Computed values

HSE predicts that La4SnGe3 (Cm) (-1% biaxial strain in the (010) plane) has a calculated E_gap of 0.00 eV.